| crystal | space group | theory | remark | result |
|---|---|---|---|---|
| Mg3Lu2ScN3O3 | C2/m, monoclinic | SevenNet-l3i5 (machine-learned potential) | - | Hill shear modulus 111.8 GPa; VRH Young's modulus 273.3 GPa; highest phonon frequency at q = 0 for the cell used in the calculation 618.0 cm-1; formation energy referenced to the P4/mmm phases of MgScNO and MgLuNO 3.871 meV/atom; Voigt-Reuss-Hill Poisson ratio ν_VRH 0.223; longitudinal sound velocity vl (polycrystalline) 6.854 km/s |
| Ba2Au6AgZn | C2/m | MACE-MPA-0 (machine-learned potential) | doubtful | Hill shear modulus 8.47 GPa; VRH Young's modulus 24.05 GPa; elastic stiffness c11 80.17 GPa; elastic stiffness c12 42.90 GPa; elastic stiffness c13 39.20 GPa; elastic stiffness c33 57.10 GPa |